DFT results

Task: estimate the r2SCAN shifted to the HSE06 gap result for HoWO4Br (P-1, #2).
Answer: refractive index at 589 nm (at 14° from b) 1.94, refractive index at 589 nm (at 19° from a) 2.01 and refractive index at 589 nm (perpendicular to the ab plane) 2.05

Q: What does r2SCAN shifted to the HSE06 gap give for In(SH)S (Pmn21, #31)?
A: The refractive index at 589 nm (along a) is 2.72, the refractive index at 589 nm (along b) is 2.87 and the refractive index at 589 nm (along c) is 2.81.

Q: What does r2SCAN shifted to the HSE06 gap give for CaNpO4 (C2/m, #12)?
A: The refractive index at 589 nm (along b) is 2.17, the refractive index at 589 nm (perpendicular to the ab plane) is 2.32 and the refractive index at 589 nm (along a) is 2.76.

Q: What does r2SCAN shifted to the HSE06 gap give for NaIn2SbO6 (R3, #146)?
A: The refractive index at 589 nm (across c) is 1.95 and the refractive index at 589 nm (along c) is 1.93.

Task: estimate the r2SCAN+U shifted to the HSE06 gap result for CsCrF6 (R-3m).
Answer: refractive index at 589 nm (across c) 1.66 and refractive index at 589 nm (along c) 1.68

Q: What does r2SCAN shifted to the HSE06 gap give for AgCrHfSe4 (Imma, #74)?
A: The refractive index at 589 nm (along a) is 3.36, the refractive index at 589 nm (along b) is 3.58 and the refractive index at 589 nm (along c) is 3.53.

Task: estimate the r2SCAN+U shifted to the HSE06 gap result for Na2NiRhF8 (Cmmm).
Answer: refractive index at 589 nm (along a) 1.62, refractive index at 589 nm (along b) 1.56 and refractive index at 589 nm (along c) 1.62

Task: estimate the r2SCAN+U shifted to the HSE06 gap result for CaSnVO5 (C2/c, #15).
Answer: refractive index at 589 nm (at 31° from c) 1.92, refractive index at 589 nm (at 53° from a) 1.96 and refractive index at 589 nm (along b) 2.03

Task: estimate the r2SCAN+U+rVV10 shifted to the HSE06 gap result for CsNa2WBr8 (P-1).
Answer: refractive index at 589 nm (at 42° from c) 1.40, refractive index at 589 nm (at 10° from b) 1.90 and refractive index at 589 nm (at 16° from a) 2.27

Task: estimate the r2SCAN+U shifted to the HSE06 gap result for Ca2FeCrO5 (Pnma, #62).
Answer: refractive index at 589 nm (along a) 2.03, refractive index at 589 nm (along b) 2.13 and refractive index at 589 nm (along c) 2.03

Q: What does r2SCAN+rVV10 shifted to the HSE06 gap give for Rb2Na2CdP2 (R-3m, #166)?
A: The refractive index at 589 nm (across c) is 2.57 and the refractive index at 589 nm (along c) is 3.22.

Task: estimate the r2SCAN+U+rVV10 shifted to the HSE06 gap result for RbMgFe2Br8 (P1, #1).
Answer: refractive index at 589 nm (nearly perpendicular to the bc plane) 2.02, refractive index at 589 nm (at 6° from b) 2.02 and refractive index at 589 nm (along c) 2.10